DFT results

VW2 (I4/mmm) by RPA@r2SCAN => ΔHf -0.1 eV atom⁻¹